{"compound": "amorphous InGaZnO4 (cooled at 3 K/ps)", "system": "O atom (bonded to 1 In, 1 Ga and 1 Zn; 3.96 Å from the defect) at interstitial H (charge -1; as H on metal; nearest metals Zn at 1.8 Å, Zn at 2.0 Å, Ga at 2.0 Å, Ga at 2.8 Å and Zn at 3.1 Å)", "method": "HSE06 on r²SCAN geometries", "remark": "such values missed their lab check; a learned potential made the glass; usually not the lowest form at this charge", "C_Q (e²qQ/h) of ¹⁷O [MHz]": 4.85}